formula  space group  system  theory  remark  result
bis(N,N'-diisopropylacetamidinato)manganese adsorbed on hydroxylated α-Al2O3(0001), with 15.3 bridging OH per nm²  -  coverage 0.73 per nm², intact  r2SCAN+rVV10  -  adsorbate net charge from Bader analysis 0.03 e; vacuum level shift upon adsorption -0.08 eV; absolute Hirshfeld spin moment of the adsorbate 4.92 μ_B
perovskite SrTiO3 with 1 Zn for Sr in 8 formula units  -  stress-free, space group Amm2, pseudocubic axes a ≤ b ≤ c, single domain at 0 K and fixed strain  LDA  the same calculation in r2SCAN+rVV10 missed its lab check; the cell is polar, so this may be a frozen ferroelectric's response; omits the quantum motion that keeps real SrTiO3 non-polar  min. principal dielectric constant (static) 39.6; middle eigenvalue of ε_static 65.7; highest principal value of the static permittivity tensor 141
gaseous IrF3(OH)  -  name: trifluoro(hydroxo)iridium  binary-encounter-Bethe (BEB) theory on Hartree-Fock orbitals with an ωB97M-V threshold  not checked against measurements; its ionization threshold is unsure; Hartree-Fock's electronic state may differ from DFT's  maximum total EI cross section 8.32 Å²; peak position of the electron-impact ionization cross section 114 eV
Pca2₁ HfO₂ with 6.25% Nd on cation sites, compensated by vacancies on 1.56% of O sites  -  stress-free, one quasi-random Hf30Nd2O63 cell, uniform polarization reversal with oxygen crossing the cation planes, through Pbcm  LDA  not checked against measurements  ferroelectric switching energy barrier 152.6 meV per formula unit; relative energy of the reversed state (initial state = 0, dopants not redistributed) 4.2 meV per formula unit; spontaneous polarization Ps (half the switched charge along c) 66.3 μC/cm²
non-crystalline SiCN hydrogenated to 39 at.% H (cell formula Si₃₆N₂₂C₂₈H₅₄)  -  reaction Si-H + CH3OH → Si-OCH3 + H2 of one molecule with one Si-H bond, at one 1.49 Å bond picked for a low transition state, with the attacked Si bonded to 1 H, 2 N and 1 C, and the leaving H to 1 Si, at the transition state  r2SCAN+rVV10  the glass is a bond-switching model; other bonds change too  imaginary normal-mode frequency with the remainder of the glass matrix immobilized 106 1/cm; distance between the attacked Si and the leaving H 2.17 Å; Si(attacked)–O(molecule) distance 2.64 Å; O–H distance (O from the molecule, H the transferred atom) 1.93 Å; H(leaving)–H(transferred) distance 0.77 Å
an O vacancy holding one H in amorphous In-Zn oxide (In:Zn = 1:5)  -  mean over sites, Fermi level at the conduction band minimum, against ½O2 and ½H2  r2SCAN  a learned potential made the glass; not checked against measurements  energy required to form the defect in charge state +1 2.79 eV
beryllium–indium neutral-atom pair in isolation  -  lowest electronic state found, relative to the separate atoms  scalar-relativistic LDA  not checked against measurements  E_int at R = 1.5 Å 5.392 eV; E_int at R = 1.6 Å 3.447 eV; E_int at R = 1.8 Å 1.160 eV; E_int at R = 2 Å -0.227 eV; E_int at R = 2.2 Å -0.853 eV; E_int at R = 2.4 Å -1.064 eV
HfO₂ (Pbcn, SG 60) with yttrium at 6.25% of cation sites, charge neutrality being kept by oxygen vacancies at 1.56% of oxygen sites  -  stress-free, one quasi-random Hf30Y2O63 cell  PBEsol  -  short lattice constant of the pseudocubic cell 4.950 Å; intermediate edge length of the pseudocubic cell 5.205 Å; longest edge of the pseudocubic cell 5.671 Å
intermediate of the gas-phase reaction MoCl5 + Si(NH2)3 → MoCl4 + SiCl(NH2)3  -  triplet, with both the old and the new bonds, off the path; second reactant: a molecular model of a K centre, which is a threefold Si with an unpaired electron; surface modeled: silicon nitride  PW6B95-D3(BJ)//ωB97X-D3(BJ)  not checked against measurements  enthalpy at 298 K with respect to the infinitely separated reactants -290.5 kJ mol⁻¹
dissociation of adsorbed SiH₂Cl₂ into adsorbed SiHCl₂ and adsorbed H on the Ru/Si-terminated (110) surface of CsCl-type RuSi  -  -  harmonic transition-state theory on rev-vdW-DF2  this method missed its lab check on barriers; it probably has a faster way to split  log10(k1/s⁻¹), forward step, T = 200 °C 10.8; log10(k1/s⁻¹), forward step, T = 300 °C 11.3; log10(k1/s⁻¹), forward step, T = 400 °C 11.6; lg(k_rev/s⁻¹) at 300 °C, site-normalised, unit coverages 10.3; log10 of the reaction probability per gas-surface collision at 300 °C 0.0
alpha-quartz silicon dioxide  #154  N(O) center, net spin 1 μB at charge 0 and 0 μB at charge -1  r2SCAN  -  configuration-coordinate difference ΔQ between the q = 0 and q = -1 equilibrium geometries 1.68 amu^½ Å; maximum ionic displacement between the 0 and -1 charge states 0.14 Å
zincblende Si₀.₅Ge₀.₅  -  Ta(Si) center, an ordered alloy, net spin 0 μB at charge +1 and 1 μB at charge 0, in a metastable form at charge +1  HISS  this method missed its lab check  (1+/0) charge transition level above the VBM 0.18 eV; (1+/0) charge transition level below the CBM 1.17 eV
the aqueous cleavage of the Ga-N bond of Ga(OH)2(H2O)-NHGa(OH)2(H2O) (a cluster model of GaN) by oxalic acid  -  3 further explicit waters, etchant at 1 mol/L, a path on which the metal first binds the new group  ωB97M-V/SMD//B3LYP-D4  this method missed its lab check; includes the metal's uptake of water; the metal may hold too few waters; forms with a further bridge, which can be much lower, were left out  electronic energy ΔE of the prereaction complex referenced to the free reactants -84.8 kJ mol⁻¹; Eel(INT1, bond intact, new non-water group on the metal) − Eel(separated reactants) -106.4 kJ mol⁻¹; ΔEel(TS2, Ga–O formation) vs. separated reactants -100.5 kJ mol⁻¹; IM2 electronic energy vs. isolated reactants (non-water ligand added to metal, target bond unbroken) -144.9 kJ mol⁻¹; ΔEel(separated reactants → product complex) -165.3 kJ mol⁻¹
clean Mo(110)  -  reaction MoO2Cl2 → MoO2Cl* + Cl* at a full inhibitor layer of chlorotrimethylsilane (bound by SiMe3Cl → SiC3H9* + Cl*; 2.0 per nm²), less one molecule per cell,, 1.54 nm² cell, gas at 10 Pa  transition-state theory on optB88-vdW//r2SCAN+rVV10  not checked against measurements; an upper limit; with estimated vibrations  log10 of the reaction probability at 400 °C 0.0
elementary step CH₃CH₂CH₂* → CH₃CH₂CH* + H* at the Co/Si-terminated (100) surface of CoSi  -  -  rev-vdW-DF2  -  d(C–H) at the transition state for the bond being cleaved 1.89 Å; magnitude of the TS imaginary frequency with the slab atoms held fixed 318 1/cm; net Bader charge of the adsorbate at the transition state -0.85 e; ΔE_ZPE‡ for the forward reaction -0.12 eV
clean W(110)  -  reaction Hf(MeCp)2Me(OMe) → Hf(MeCp)2(OMe)* + Me* (Hf(MeCp)2Me(OMe) = methoxo(methyl)bis(methylcyclopentadienyl)hafnium) at a full inhibitor layer of 3-hexyne (bound by hexyne → C6H9* + ½ H2; 3.4 per nm²), less one molecule per cell,, 1.48 nm² cell, gas at 10 Pa  transition-state theory on rev-vdW-DF2//r2SCAN+rVV10  not checked against measurements; from a constrained structure, not a true saddle; with estimated vibrations  log10 of the surface reaction rate constant relative to the adsorbed state, k in s⁻¹, T = 250 °C -9.3
amorphous oxide with a metal composition of In:Ga:Zn = 5:1:3  -  O atom (bonded to 3 In and 1 Zn; 3.06 Å from the defect) at an O vacancy (charge 0; the missing O was bonded to 3 In; nearest metals In at 2.0 Å, Zn at 2.2 Å, In at 2.4 Å, In at 2.5 Å and In at 2.9 Å)  r2SCAN  not checked against measurements; a learned potential made the glass; the structure isn't a minimum in HSE06; it may ionize in a larger cell; with the core hole its sign may differ  O 1s binding energy shift without final-state effects, relative to the O average in the defect-free film -0.24 eV; defect-induced initial-state shift in the O 1s binding energy of the same atom -0.01 eV
SrTiO₃ (perovskite, 8 f.u.) with Gd-for-Sr substitution (×2) and Sr vacancy (×1)  -  lowest arrangement found, stress-free, space group Pmm2, pseudocubic axes a ≤ b ≤ c  PBEsol  not checked against measurements; omits the quantum motion that keeps real SrTiO3 non-polar; includes local shifts around the defects  mean Ti polar displacement along the a axis 0.000 Å; average b-axis polar displacement of titanium atoms 0.000 Å; mean Ti polar displacement along the c axis 0.195 Å
Hf-substituted perovskite SrTiO₃ (1 Hf on Ti sites per 4 formula units)  -  (111) film at -2% biaxial strain, space group P1  r2SCAN+rVV10  not checked against measurements; for one orientation of the dopants  total-energy difference (strained minus stress-free cell) 53.8 meV per formula unit; mean of the two in-plane principal stresses (tension taken as positive) -7.2 GPa
bulk ZnO (P63mc) in which hydrogen occupies 6.25% of the oxygen positions (impurity density 2.6×10²¹ cm⁻³)  -  periodic array of neutral dopants, at the undoped r2SCAN lattice, site symmetry 3m, no spin-orbit coupling  LAK on r2SCAN geometries  not checked against measurements; another form is close in energy, and other methods may prefer it  Bloch spectral weight of the unfolded band at the Fermi level EF 59 %; relative H weight in the band's Fermi-surface states 2.1 %; percentage contribution of the replaced atom to the undoped band at the Fermi level 3.5 %
O vacancy in a-Ga₂O₃  -  180-atom sample no. 3, Fermi level at the conduction band minimum, against ½O2  HISS  a learned potential made the glass; not checked against measurements  formation energy of the energetically most favourable site, charge +2 4.41 eV; formation energy of the energetically most favourable site, charge 0 3.33 eV
cobalt at the [11̄0] tilt Σ3 (111) symmetric coincidence-site-lattice grain boundary in BCC Nb  -  one solute atom per 0.76 nm²  PBEsol  the same calculation in r2SCAN missed its lab check; a lower structure of the clean boundary exists  ΔE_seg for the most stable segregation site, bulk Nb substitutional reference (negative = attractive) -1.08 eV
HfO₂ in the tetragonal P42/nmc phase with 6.25% silicon substitution on the cation sublattice  -  clamped to the polar phase's (111) plane at +1% biaxial strain, in its own lowest orientation, one quasi-random Hf30Si2O64 cell  PBEsol  the same calculation in r2SCAN+rVV10 missed its lab check; the tetragonal cell is distorted, and is tetragonal only on average  energy above the polar Pca2_1 film -9.7 meV per formula unit
fluorine substituting for oxygen in amorphous indium gallium zinc oxide (In:Ga:Zn = 4:1:1)  -  at an O site originally bonded to Ga at 1.85 Å, Ga at 1.87 Å, In at 2.13 Å  DD-PBE0  a learned potential made the glass; not checked against measurements; one site in one model; includes a lasting rearrangement of the glass  (1+/1-) charge transition level below the CBM -1.39 eV